Relaxed structures from a DFT study of Nb on Si's site at the Si core of the Frank partial of vacancy type in SiC (P63mc)

They can include metastable forms and reference structures, such as a clean host or a free molecule. Learned potentials proposed many of the starting structures, and made any amorphous part.

The defect in the dipole's cell (C360NbSi359, net moment 1 μB), relaxed in r2SCAN:
720
Lattice="15.9459 -19.0004 0.0069 16.0182 19.0004 0.1043 0 0 12.3107" pbc="T T T"
C 14.189 -6.485 0.044
C 19.487 -6.544 0.068
Si 21.25 -5.857 0.07
C 16.026 -4.043 0.093
C 21.255 -3.997 0.09
C 10.707 -3.706 0.065
Si 17.798 -3.425 0.099
Si 12.544 -3.332 0.098
C 17.871 -1.56 0.136
Si 16.132 -0.927 0.149
Si 21.358 -0.901 0.132
C 8.988 2.864 0.117
C 19.49 3.423 0.139
Si 21.252 3.982 0.13
Si 16.032 4.058 0.143
C 10.69 5.605 0.114
Si 7.123 5.743 0.065
C 21.277 5.848 0.1
C 16.01 5.931 0.117
Si 12.46 6.376 0.115
Si 17.773 6.57 0.108
C 7.134 7.651 0.063
C 12.471 8.254 0.095
C 17.769 8.463 0.088
Si 10.665 8.683 0.086
Si 15.993 9.078 0.089
C 10.668 10.564 0.067
C 12.689 -1.509 0.179
Si 10.978 -0.868 0.23
C 16.118 0.934 0.176
C 21.258 0.921 0.242
Si 14.386 1.554 0.197
Si 19.534 1.551 0.187
C 14.292 3.412 0.155
Si 10.734 3.747 0.15
C 11.04 0.919 0.288
Si 9.22 1.024 0.395
Si 6.353 0.228 1.223
C 4.492 -0.359 1.348
C 7.996 -3.317 1.406
C 2.627 -2.903 1.448
Si 4.454 -2.308 1.42
Si 0.788 0.318 1.433
C 25.277 0.463 1.427
C 16.784 -16.756 1.475
C 18.622 -14.204 1.521
C 13.234 -14.039 1.506
Si 15.028 -13.503 1.516
Si 20.417 -13.536 1.548
C 15.042 -11.574 1.542
C 9.731 -11.098 1.521
Si 13.279 -10.826 1.537
C 7.941 -8.387 1.502
Si 11.497 -8.144 1.539
C 6.163 -5.674 1.477
Si 7.965 -5.223 1.463
Si 27.187 0.526 1.52
C 6.349 2.282 1.479
Si 2.664 2.869 1.472
C 20.421 -11.608 1.574
Si 18.633 -11.047 1.561
C 18.73 -9.144 1.584
C 13.26 -8.927 1.554
C 23.933 -8.748 1.602
Nb 16.828 -8.462 1.566
Si 22.134 -8.302 1.596
C 16.846 -6.454 1.608
C 22.122 -6.437 1.609
C 11.515 -6.263 1.556
Si 18.652 -5.902 1.613
Si 13.329 -5.824 1.589
Si 23.873 -5.705 1.603
C 13.396 -3.98 1.634
C 18.654 -4.046 1.637
C 23.845 -3.888 1.603
Si 15.177 -3.406 1.644
Si 20.409 -3.389 1.636
Si 9.813 -3.009 1.607
Si 25.496 -2.964 1.598
C 29.112 -2.934 1.578
Si 24.227 -1.086 1.562
C 30.897 -0.308 1.552
C 27.37 2.521 1.576
Si 29.185 3.019 1.585
Si 8.038 3.305 1.631
Si 23.879 3.791 1.586
C 8.031 5.216 1.617
C 23.934 5.645 1.597
Si 25.753 5.999 1.609
Si 9.781 6.097 1.644
Si 20.418 6.504 1.638
C 9.802 7.981 1.627
Si 7.99 8.373 1.606
C 15.124 8.423 1.632
C 20.417 8.389 1.62
Si 23.991 8.721 1.611
Si 13.332 8.943 1.63
Si 18.656 9.075 1.623
C 13.321 10.842 1.609
C 18.641 10.975 1.606
Si 11.514 11.302 1.604
Si 22.198 11.414 1.603
Si 16.858 11.632 1.605
C 11.497 13.216 1.594
C 16.841 13.554 1.587
Si 13.219 14.09 1.587
Si 18.637 14.172 1.579
Si 14.972 16.753 1.564
C 15.275 -1.548 1.687
C 20.491 -1.537 1.668
Si 13.547 -0.91 1.716
Si 18.733 -0.929 1.678
C 13.564 0.929 1.747
C 18.685 0.931 1.72
Si 16.954 1.565 1.713
C 11.678 3.322 1.701
C 16.893 3.441 1.684
C 22.094 3.357 1.671
Si 13.41 3.992 1.69
Si 18.643 4.055 1.676
C 13.372 5.842 1.658
C 18.641 5.932 1.65
Si 15.127 6.537 1.653
C 9.948 -1.179 1.799
Si 11.825 1.508 1.802
Si 22.179 1.501 1.811
C 8.762 -0.069 2.044
C 7.281 -0.561 2.61
Si 7.177 -2.511 2.9
Si 3.564 0.3 2.921
Si 24.468 1.267 2.926
C 14.043 -16.694 3.015
Si 15.872 -16.108 3.02
Si 8.838 -7.849 3.042
C 8.829 -5.948 3.019
Si 5.31 -4.949 3.009
C 5.344 -3.004 2.969
C 1.72 -0.327 2.961
C 3.587 2.234 3.002
Si 5.406 2.901 3.029
C 15.915 -14.176 3.052
Si 17.715 -13.572 3.066
Si 12.38 -13.303 3.051
C 17.721 -11.643 3.095
C 12.385 -11.383 3.072
Si 15.934 -11.019 3.103
Si 21.277 -10.891 3.125
Si 10.631 -10.571 3.063
C 21.278 -8.999 3.139
C 10.595 -8.676 3.073
Si 14.131 -8.357 3.12
Si 24.806 -8.037 3.144
C 14.19 -6.483 3.13
C 19.488 -6.543 3.15
C 24.803 -6.168 3.142
Si 10.654 -5.568 3.095
Si 26.524 -5.26 3.139
C 10.707 -3.706 3.143
Si 22.997 -3.307 3.142
C 26.493 -3.333 3.135
Si 28.16 -2.329 3.114
C 23.155 -1.418 3.125
C 28.07 -0.272 3.073
Si 29.96 0.35 3.092
C 24.703 3.097 3.108
Si 26.542 3.319 3.123
C 5.387 4.865 3.082
C 26.604 5.249 3.145
Si 7.123 5.742 3.144
Si 23.075 6.324 3.144
C 7.134 7.651 3.143
C 23.076 8.203 3.149
C 10.668 10.564 3.145
C 21.302 10.846 3.144
C 15.975 10.981 3.148
Si 14.176 11.554 3.145
Si 19.537 11.585 3.142
C 14.148 13.494 3.128
C 19.527 13.506 3.122
Si 15.929 14.187 3.123
C 15.904 16.115 3.104
Si 17.726 16.748 3.09
C 15.871 -9.114 3.217
Si 19.517 -8.427 3.155
Si 15.962 -5.895 3.179
Si 21.251 -5.856 3.153
C 16.026 -4.04 3.185
C 21.256 -3.996 3.168
Si 17.797 -3.424 3.185
Si 12.544 -3.331 3.178
C 17.871 -1.559 3.214
Si 16.132 -0.927 3.228
Si 21.359 -0.901 3.212
C 8.988 2.864 3.195
C 14.292 3.412 3.233
C 19.49 3.423 3.217
Si 10.734 3.747 3.228
Si 21.252 3.981 3.207
Si 16.032 4.058 3.22
C 10.69 5.605 3.191
C 21.277 5.848 3.178
C 16.01 5.931 3.195
Si 12.46 6.376 3.193
Si 17.773 6.57 3.186
C 12.471 8.254 3.173
C 17.769 8.463 3.166
Si 10.665 8.683 3.164
Si 21.32 8.953 3.155
Si 15.993 9.078 3.166
C 12.689 -1.508 3.257
Si 10.978 -0.868 3.308
C 16.118 0.934 3.254
C 21.258 0.921 3.321
Si 14.386 1.554 3.275
Si 19.534 1.551 3.265
C 11.04 0.919 3.366
Si 9.22 1.024 3.473
Si 6.353 0.228 4.301
C 4.492 -0.359 4.426
Si 7.965 -5.223 4.541
C 7.996 -3.317 4.484
C 2.627 -2.903 4.526
Si 4.454 -2.308 4.498
Si 0.788 0.318 4.511
C 25.276 0.463 4.505
C 16.784 -16.756 4.553
C 18.62 -14.204 4.6
C 13.232 -14.041 4.585
Si 15.027 -13.506 4.6
Si 20.41 -13.524 4.626
C 15.035 -11.586 4.632
C 9.73 -11.099 4.599
Si 18.614 -11.001 4.644
Si 13.276 -10.828 4.619
C 13.244 -8.931 4.645
C 7.941 -8.387 4.58
Si 11.494 -8.144 4.623
C 11.513 -6.263 4.635
C 6.162 -5.674 4.555
Si 24.227 -1.086 4.64
C 30.897 -0.308 4.63
Si 27.187 0.526 4.597
C 6.349 2.282 4.558
Si 2.664 2.87 4.55
Si 14.972 16.753 4.642
C 20.404 -11.589 4.652
C 18.601 -9.095 4.662
C 23.935 -8.748 4.683
Si 16.835 -8.449 4.7
Si 22.137 -8.302 4.682
C 16.844 -6.563 4.685
C 22.123 -6.437 4.689
Si 18.616 -5.927 4.694
Si 13.328 -5.824 4.675
Si 23.873 -5.705 4.682
C 18.646 -4.061 4.714
C 13.394 -3.978 4.713
C 23.845 -3.888 4.681
Si 15.176 -3.402 4.73
Si 20.401 -3.396 4.714
Si 9.813 -3.009 4.685
Si 25.496 -2.965 4.676
C 29.112 -2.934 4.656
C 20.489 -1.542 4.745
C 27.369 2.52 4.654
Si 29.184 3.018 4.663
Si 8.038 3.306 4.709
C 22.093 3.357 4.749
Si 23.879 3.791 4.664
C 8.031 5.217 4.696
C 23.934 5.645 4.675
C 13.372 5.842 4.736
C 18.641 5.932 4.728
Si 25.752 5.999 4.687
Si 9.781 6.097 4.723
Si 15.127 6.537 4.73
Si 20.417 6.504 4.715
C 9.802 7.981 4.706
Si 7.99 8.374 4.685
C 15.124 8.423 4.709
C 20.417 8.389 4.697
Si 23.99 8.721 4.689
Si 13.332 8.943 4.708
Si 18.656 9.075 4.7
C 13.321 10.842 4.687
C 18.641 10.975 4.684
Si 11.514 11.302 4.682
Si 22.197 11.414 4.68
Si 16.858 11.632 4.683
C 11.497 13.216 4.671
C 16.841 13.555 4.664
Si 13.219 14.09 4.665
Si 18.637 14.172 4.656
C 15.274 -1.545 4.767
Si 13.547 -0.909 4.795
Si 18.733 -0.929 4.756
C 13.563 0.93 4.825
C 18.684 0.931 4.798
Si 16.954 1.565 4.791
C 11.678 3.323 4.779
C 16.893 3.441 4.762
Si 13.41 3.992 4.768
Si 18.643 4.055 4.753
C 9.948 -1.178 4.877
Si 11.825 1.509 4.879
Si 22.179 1.501 4.89
C 8.762 -0.069 5.122
C 7.28 -0.561 5.688
C 5.344 -3.004 6.047
Si 7.177 -2.511 5.978
C 1.72 -0.327 6.038
Si 3.564 0.301 5.998
Si 24.468 1.267 6.004
C 14.043 -16.695 6.092
Si 15.872 -16.107 6.098
C 15.916 -14.179 6.13
Si 17.713 -13.563 6.142
Si 12.378 -13.303 6.129
Si 10.63 -10.572 6.141
Si 8.836 -7.849 6.12
C 8.828 -5.949 6.098
Si 5.309 -4.949 6.086
C 3.587 2.235 6.08
Si 5.405 2.904 6.105
C 17.718 -11.638 6.171
C 12.381 -11.385 6.151
Si 15.942 -10.977 6.171
Si 21.27 -10.886 6.201
C 15.931 -9.077 6.201
C 21.258 -8.997 6.208
C 10.589 -8.677 6.153
Si 14.169 -8.364 6.184
Si 19.483 -8.431 6.211
Si 24.807 -8.037 6.222
C 14.193 -6.486 6.205
C 19.484 -6.545 6.226
C 24.804 -6.168 6.22
Si 15.977 -5.92 6.229
Si 21.242 -5.859 6.229
Si 10.653 -5.568 6.174
Si 26.525 -5.26 6.217
C 21.254 -3.998 6.245
C 10.705 -3.706 6.221
Si 22.994 -3.309 6.219
C 26.494 -3.333 6.213
Si 28.16 -2.329 6.192
C 23.154 -1.419 6.202
C 28.07 -0.272 6.151
Si 29.96 0.35 6.169
C 24.703 3.096 6.186
Si 26.541 3.319 6.201
C 5.385 4.87 6.158
C 26.602 5.247 6.223
Si 7.121 5.745 6.221
Si 23.075 6.324 6.222
C 7.13 7.654 6.22
C 23.076 8.202 6.226
C 17.769 8.463 6.243
Si 10.665 8.683 6.242
Si 21.32 8.953 6.233
Si 15.993 9.078 6.244
C 10.668 10.564 6.223
C 21.301 10.846 6.221
C 15.975 10.981 6.225
Si 14.177 11.554 6.222
Si 19.536 11.585 6.219
C 14.148 13.494 6.206
C 19.527 13.506 6.199
Si 15.929 14.187 6.201
C 15.904 16.115 6.182
Si 17.727 16.748 6.167
C 16.029 -4.054 6.256
Si 17.795 -3.43 6.26
Si 12.543 -3.331 6.256
C 17.87 -1.562 6.291
C 12.688 -1.508 6.335
Si 16.133 -0.927 6.306
Si 21.357 -0.903 6.288
C 16.119 0.934 6.332
Si 19.534 1.551 6.343
C 8.988 2.864 6.273
C 14.292 3.412 6.311
C 19.49 3.422 6.295
Si 10.734 3.747 6.306
Si 21.252 3.981 6.285
Si 16.033 4.058 6.298
C 10.69 5.605 6.269
C 21.276 5.848 6.256
C 16.01 5.931 6.272
Si 12.46 6.376 6.271
Si 17.773 6.57 6.264
C 12.471 8.254 6.251
Si 10.977 -0.868 6.386
C 11.04 0.92 6.444
C 21.258 0.919 6.398
Si 14.386 1.554 6.353
Si 9.22 1.024 6.551
Si 6.353 0.228 7.379
C 4.492 -0.359 7.503
C 16.785 -16.758 7.63
C 6.161 -5.674 7.633
Si 7.964 -5.223 7.618
C 7.995 -3.317 7.561
C 2.627 -2.903 7.604
Si 4.454 -2.308 7.575
Si 0.788 0.318 7.589
C 25.276 0.462 7.582
C 6.349 2.284 7.635
Si 2.664 2.872 7.627
C 18.619 -14.202 7.677
C 13.234 -14.04 7.662
Si 15.029 -13.497 7.671
Si 20.408 -13.521 7.703
C 15.04 -11.575 7.697
C 20.403 -11.589 7.729
C 9.728 -11.1 7.676
Si 18.611 -10.999 7.717
Si 13.28 -10.826 7.692
C 18.599 -9.096 7.736
C 13.258 -8.931 7.709
Si 16.832 -8.454 7.73
C 7.937 -8.387 7.658
Si 11.502 -8.146 7.694
C 11.515 -6.264 7.711
Si 13.332 -5.827 7.745
C 29.112 -2.934 7.733
Si 24.226 -1.086 7.717
C 30.897 -0.308 7.708
Si 27.187 0.526 7.675
C 27.369 2.52 7.732
Si 29.185 3.02 7.74
Si 23.879 3.791 7.741
C 11.498 13.216 7.749
C 16.841 13.555 7.742
Si 13.219 14.091 7.743
Si 18.637 14.172 7.734
Si 14.972 16.753 7.719
C 23.929 -8.747 7.757
Si 22.126 -8.303 7.751
C 16.845 -6.566 7.757
C 22.12 -6.437 7.764
Si 18.613 -5.93 7.766
Si 23.871 -5.705 7.758
C 18.646 -4.062 7.791
C 13.395 -3.98 7.789
C 23.844 -3.889 7.758
Si 15.179 -3.41 7.799
Si 20.4 -3.398 7.791
Si 9.812 -3.009 7.762
Si 25.495 -2.965 7.753
C 15.275 -1.55 7.843
C 20.489 -1.543 7.823
Si 18.733 -0.93 7.833
Si 8.038 3.307 7.786
C 16.893 3.441 7.839
C 22.093 3.356 7.827
Si 13.41 3.992 7.845
Si 18.643 4.055 7.831
C 8.03 5.218 7.772
C 23.933 5.644 7.752
C 13.372 5.842 7.814
C 18.641 5.932 7.805
Si 25.751 5.998 7.764
Si 9.78 6.098 7.8
Si 15.128 6.537 7.808
Si 20.417 6.504 7.793
C 9.8 7.982 7.783
Si 7.987 8.375 7.761
C 15.125 8.423 7.787
C 20.417 8.389 7.775
Si 23.989 8.72 7.766
Si 13.332 8.943 7.785
Si 18.656 9.075 7.778
C 13.322 10.842 7.765
C 18.641 10.975 7.762
Si 11.516 11.302 7.759
Si 22.196 11.414 7.758
Si 16.858 11.632 7.76
Si 13.548 -0.91 7.872
C 13.564 0.929 7.902
C 18.684 0.93 7.876
Si 16.955 1.566 7.868
C 11.678 3.322 7.856
C 9.947 -1.178 7.954
Si 11.825 1.508 7.957
Si 22.178 1.501 7.967
C 8.761 -0.069 8.199
C 7.28 -0.56 8.766
C 5.344 -3.004 9.125
Si 7.177 -2.51 9.056
C 1.72 -0.327 9.116
Si 3.564 0.301 9.076
Si 24.467 1.267 9.081
C 14.043 -16.695 9.17
Si 15.872 -16.107 9.173
C 15.916 -14.18 9.203
Si 17.713 -13.563 9.218
Si 12.378 -13.304 9.204
C 17.717 -11.638 9.248
C 12.38 -11.386 9.225
Si 15.941 -10.978 9.235
Si 10.629 -10.572 9.216
C 15.929 -9.078 9.244
C 10.588 -8.677 9.223
Si 14.168 -8.364 9.249
Si 8.836 -7.849 9.195
C 8.828 -5.949 9.174
Si 10.653 -5.568 9.248
Si 5.309 -4.949 9.164
C 28.07 -0.272 9.228
Si 29.96 0.35 9.247
C 3.587 2.235 9.157
Si 5.405 2.904 9.182
C 5.385 4.87 9.235
Si 17.727 16.748 9.245
Si 21.27 -10.886 9.275
C 21.257 -8.997 9.284
Si 19.482 -8.431 9.275
Si 24.807 -8.037 9.296
C 14.193 -6.487 9.28
C 19.483 -6.546 9.302
C 24.803 -6.168 9.296
Si 15.977 -5.921 9.291
Si 21.242 -5.859 9.304
Si 26.524 -5.26 9.294
C 16.029 -4.055 9.331
C 21.253 -3.998 9.323
C 10.705 -3.706 9.297
Si 17.795 -3.43 9.334
Si 12.543 -3.331 9.331
Si 22.994 -3.309 9.296
C 26.493 -3.333 9.29
Si 28.16 -2.329 9.269
C 23.154 -1.419 9.28
C 24.703 3.096 9.263
Si 26.541 3.318 9.278
C 26.602 5.247 9.3
C 10.69 5.605 9.346
Si 7.121 5.745 9.298
C 21.276 5.848 9.333
C 16.01 5.931 9.35
Si 23.075 6.324 9.3
Si 12.46 6.376 9.348
Si 17.773 6.57 9.342
C 7.13 7.654 9.297
C 23.076 8.202 9.304
C 12.471 8.254 9.328
C 17.769 8.463 9.321
Si 10.665 8.683 9.319
Si 21.32 8.953 9.311
Si 15.993 9.078 9.322
C 10.668 10.564 9.299
C 21.301 10.846 9.299
C 15.975 10.981 9.303
Si 14.177 11.554 9.3
Si 19.536 11.585 9.297
C 14.148 13.494 9.284
C 19.527 13.506 9.277
Si 15.929 14.187 9.278
C 15.904 16.115 9.259
C 17.87 -1.562 9.369
C 12.688 -1.508 9.412
Si 16.133 -0.927 9.381
Si 21.357 -0.904 9.365
C 16.119 0.934 9.409
Si 14.386 1.554 9.43
Si 19.534 1.551 9.42
C 8.988 2.864 9.35
C 14.292 3.412 9.388
C 19.49 3.422 9.372
Si 10.734 3.747 9.383
Si 21.252 3.981 9.363
Si 16.033 4.058 9.376
Si 10.977 -0.868 9.463
C 11.04 0.92 9.521
C 21.257 0.919 9.476
Si 9.22 1.024 9.628
Si 6.353 0.228 10.456
C 7.996 -3.317 10.639
C 4.492 -0.359 10.58
C 16.784 -16.757 10.707
C 13.231 -14.043 10.739
Si 15.026 -13.507 10.741
C 7.941 -8.386 10.735
C 6.162 -5.674 10.71
Si 7.965 -5.223 10.695
C 2.627 -2.903 10.681
Si 4.454 -2.308 10.653
Si 0.788 0.318 10.666
C 25.276 0.462 10.66
C 6.349 2.282 10.711
Si 2.664 2.87 10.704
C 18.62 -14.204 10.753
Si 20.409 -13.524 10.78
C 15.033 -11.59 10.761
C 20.404 -11.59 10.807
C 9.73 -11.099 10.754
Si 18.613 -11.002 10.79
Si 13.276 -10.829 10.765
C 18.599 -9.095 10.811
C 13.24 -8.931 10.771
C 23.935 -8.748 10.832
Si 16.831 -8.453 10.761
Si 22.136 -8.302 10.82
Si 11.493 -8.145 10.764
C 16.843 -6.566 10.83
C 22.122 -6.437 10.84
C 11.513 -6.263 10.787
Si 18.615 -5.929 10.839
Si 13.327 -5.825 10.814
Si 23.873 -5.705 10.835
C 23.845 -3.889 10.835
Si 9.813 -3.009 10.84
Si 25.496 -2.965 10.831
C 29.112 -2.934 10.811
Si 24.226 -1.086 10.794
C 30.897 -0.308 10.785
Si 27.187 0.525 10.752
C 27.369 2.519 10.809
Si 29.184 3.018 10.817
Si 23.879 3.791 10.819
C 8.031 5.217 10.849
C 23.934 5.645 10.83
Si 25.752 5.999 10.842
Si 7.99 8.374 10.837
Si 23.99 8.721 10.844
C 13.321 10.842 10.842
C 18.641 10.975 10.84
Si 11.514 11.302 10.837
Si 22.197 11.414 10.836
Si 16.858 11.632 10.838
C 11.497 13.216 10.827
C 16.841 13.555 10.82
Si 13.219 14.09 10.82
Si 18.637 14.172 10.812
Si 14.972 16.753 10.797
C 18.646 -4.062 10.869
C 13.394 -3.979 10.865
Si 15.176 -3.404 10.868
Si 20.401 -3.397 10.867
C 15.274 -1.546 10.919
C 20.489 -1.542 10.901
Si 13.547 -0.909 10.948
Si 18.733 -0.929 10.91
Si 16.954 1.565 10.946
Si 8.038 3.306 10.863
C 11.678 3.322 10.934
C 16.893 3.441 10.917
C 22.093 3.357 10.904
Si 13.41 3.992 10.923
Si 18.643 4.055 10.909
C 13.372 5.842 10.891
C 18.641 5.932 10.883
Si 9.781 6.097 10.877
Si 15.127 6.537 10.886
Si 20.417 6.504 10.871
C 9.802 7.981 10.86
C 15.124 8.423 10.865
C 20.417 8.389 10.853
Si 13.332 8.943 10.863
Si 18.656 9.075 10.856
C 9.948 -1.179 11.032
C 13.563 0.93 10.98
C 18.684 0.931 10.953
Si 11.825 1.509 11.034
Si 22.179 1.501 11.044
C 8.762 -0.069 11.277
C 7.28 -0.56 11.843
Si 7.177 -2.51 12.133
C 14.043 -16.695 12.247
C 15.861 -9.122 12.222
Si 5.31 -4.949 12.242
C 5.344 -3.004 12.202
C 1.72 -0.327 12.194
Si 3.564 0.3 12.153
Si 24.468 1.267 12.159
C 3.587 2.234 12.234
Si 15.872 -16.108 12.252
C 15.914 -14.177 12.281
Si 17.715 -13.571 12.294
Si 12.38 -13.303 12.282
C 17.719 -11.643 12.324
C 12.385 -11.383 12.304
Si 15.93 -11.02 12.299
Si 10.631 -10.571 12.295
C 10.594 -8.676 12.303
Si 14.128 -8.36 12.309
Si 19.516 -8.428 12.331
Si 8.838 -7.849 12.274
C 8.829 -5.948 12.252
Si 15.96 -5.897 12.342
Si 10.654 -5.568 12.326
Si 28.16 -2.329 12.347
C 28.07 -0.272 12.306
Si 29.96 0.35 12.324
Si 5.406 2.901 12.259
C 24.703 3.097 12.341
C 5.387 4.865 12.31
C 15.904 16.115 12.337
Si 17.726 16.748 12.323
Si 21.277 -10.892 12.351
C 21.277 -9 12.354
Si 24.806 -8.037 12.374
C 24.803 -6.168 12.374
Si 26.524 -5.26 12.372
Si 22.997 -3.307 12.374
C 26.493 -3.333 12.367
C 23.155 -1.418 12.357
Si 26.542 3.319 12.356
C 26.604 5.249 12.378
Si 23.075 6.324 12.378
C 23.076 8.203 12.382
Si 21.32 8.953 12.388
C 21.302 10.846 12.377
C 15.975 10.981 12.381
Si 14.176 11.554 12.378
Si 19.537 11.585 12.375
C 14.148 13.494 12.361
C 19.527 13.506 12.355
Si 15.929 14.187 12.356
